First-principles data

gaseous ScCp2(SiMe3) was studied in PBE0-D3(BJ), where its shortest Sc-C distance (centre to ligand) equals 2.445 Å, its longest Sc-C distance (centre to ligand) equals 2.463 Å, its Sc-Si distance (centre to ligand) equals 2.746 Å, its intrinsic atomic orbital charge on the central Sc equals 1.19 e and its Bader charge on the central Sc equals 1.73 e.
Within ωB97X-D3(BJ), gaseous Sc(MeCp)3⁺ (doublet, cation of: tris(methylcyclopentadienyl)scandium) is found to have a shortest Sc-C distance (center to ligand) of 2.499 Å, a longest Sc-C distance (center to ligand) of 2.532 Å and a MeCp-Sc-MeCp angle of 120 degrees.
gaseous ScMe2(OH)⁺ (doublet, cation of: hydroxodimethylscandium) was studied in ωB97X-D3(BJ), where its shortest Sc-C distance (center to ligand) equals 2.107 Å, its longest Sc-C distance (center to ligand) equals 2.536 Å, its Sc-O distance equals 1.799 Å, its C-Sc-C angle equals 106 degrees, its smallest C-Sc-O angle equals 110 degrees and its largest C-Sc-O angle equals 112 degrees.